Computed values

formula	space group	system	method	remark	result
C	Fd-3m, no. 227	As(C)-N(C) associate, charge +1, spin 1/2, about Cs symmetry, nucleus: C with 4 C at 1.53 to 1.55 Å, 2.33 Å from the atom with the most spin, mean of 2 alike	r2SCAN on HSE06 geometries	in a test radical the isotropic part was over 25% off the all-electron value	isotropic ¹³C hyperfine coupling a 42.6 MHz; axial ¹³C hyperfine coupling b (A∥ = a + 2b) 3.87 MHz
3C-SiC	F-43m, no. 216	point defect Au(Si), 3C polytype, charge +1, spin 1, about C1 symmetry, nucleus: C with 4 Si at 1.88 to 1.89 Å, 2.92 Å from the atom with the most spin, mean of 3 alike	DD-PBE0 on HSE06 geometries	the ground state is unsure	isotropic ¹³C hyperfine coupling a 6.69 MHz; axial ¹³C hyperfine coupling b (A∥ = a + 2b) 2.00 MHz; net spin on the atom (in its Voronoi cell) 0.036 electrons